•N≡Ga2Al dangling bond with an added F, near the interface of Si3N4 on polar-face Al0.25Ga0.75N, 1.1 Å into the Al0.25Ga0.75N from interface 2, the N face, (000-1), of Al0.25Ga0.75N against Si3N4; TASK (remark: one site in one model; a metastable level in HSE06; a lower structure may be missing; a nearby site is lower; a lower state of another sort isn't counted; involves a charge at which the stack's own anions bond to each other; the carrier is trapped on other atoms nearby; the same calculation in HSE06 missed its lab check); Et − Ev (+4/+3), Al0.25Ga0.75N: 1.98 eV
hydroxylated α-Al2O3(0001) surface bearing 15.3 bridging OH per nm², reaction O-H* + Si3H8 → O-SiH2(SiH3)* + SiH4 (first ligand exchange), 1.37 nm² cell; rev-vdW-DF2//r²SCAN+rVV10 (remark: r2SCAN+rVV10 missed its lab check on barriers); forward barrier from the adsorbed state: 1.46 eV; energy of the transition state with respect to the infinitely separated reactants: 0.96 eV; reverse activation barrier Ea,r with respect to the adsorbed products: 0.88 eV; overall barrier height including desorption, max(Ej − Ei) over all states i and later states j: 1.46 eV
Sb_n (n = 4) on O-precovered Ru(0001) (¼ ML O in hcp hollows, 2×2 periodicity), lowest form found, unreacted with the surface; DFT-PBEsol (remark: the same calculation in r2SCAN+rVV10 missed its lab check; rests on an intact structure that is metastable against reacting with the surface); splitting energy into 2-atom + 2-atom adsorbed clusters: -0.51 eV
adsorbed Me-amd decomposing to adsorbed CH3NC(CH3)NCH2 and H on Co(0001), Me-amd: N,N'-dimethylacetamidinate; r²SCAN+rVV10//rev-vdW-DF2 (remark: the same calculation in rev-vdW-DF2 missed its lab check); forward activation barrier from the adsorbed reactant: 0.75 eV
polar orthorhombic (Pca21) HfO2 with Mg on 3.12% of the cation sites and Ta on 6.25% of the cation sites, stress-free, one quasi-random Hf29Ta2MgO64 cell, uniform polarization reversal with oxygen crossing the cation planes, through Pbcm; DFT (LDA) (remark: not checked against measurements); polarization switching barrier: 161.3 meV per formula unit; energy of the switched state relative to the initial state, with the dopant sites unchanged: -1.0 meV per formula unit; spontaneous polarisation along c, taken as half the switched charge: 68.0 μC/cm²
wurtzite gallium(III) nitride [P6_3mc], pair made of iron on the gallium site and zinc on the gallium site (FeGa–ZnGa), charge 0, spin 2, about C1 symmetry, nucleus: Ga with 4 N at 1.94 to 1.99 Å, 3.19 Å from the atom with the most spin; r²SCAN on HSE06 geometries; ⁶⁹Ga nuclear quadrupole coupling eQV_zz/h: 12.8 MHz; ∫(ρ↑ − ρ↓) dV over the atom's Voronoi cell: 0.006 electrons
amorphous In-Ga oxide (In:Ga = 2:1), In atom (bonded to 6 O; 3.49 Å from the defect) at an O vacancy holding one H (charge +1; as H on metal; the missing O was bonded to 1 In and 2 Ga; nearest metals Ga at 1.8 Å, Ga at 2.0 Å, In at 2.6 Å, In at 3.3 Å and In at 3.3 Å); DFT-r2SCAN (remark: not checked against measurements; a learned potential made the glass; without the cell's charged background, about 0.2 eV higher per unit of positive charge; with the core hole its sign may differ); initial-state In 1s core-level binding energy shift relative to the In average in the defect-free film: 0.07 eV; ΔEB(In 1s, initial state) with respect to the same site in the defect-free cell: 0.18 eV
a shorted capacitor of wurtzite Zn0.67Mg0.33O (0001) between B-ended TiB2(0001) electrodes, 8 cation planes thick, ordered alloy with zigzag chains of the rarer cation, AlB2-type TiB2 strained to fit the film, abrupt single-domain model, planes counted from the interface that the polarization points away from; r²SCAN+rVV10 (remark: not checked against measurements; the electrode is strained by up to 7.3%; an electrode reconstructed); PDOS of cation plane 7 at the Fermi level: 0.0067 per eV per cation; PDOS of cation plane 8 at the Fermi level: 0.029 per eV per cation